We ran MACE-MPA-0 (machine-learned potential) on the (100) surface of Sc2Ga3AlN6 in C2/m (4.5 Å film) and found that its surface energy per unit area is 1.79 J/m².
We ran r²SCAN on the ThCr2Si2-type GdIr2Si2(100) surface (8.1-Å-thick slab) (remark: not the ground state) and found that its surface energy per unit area is 2.18 J/m².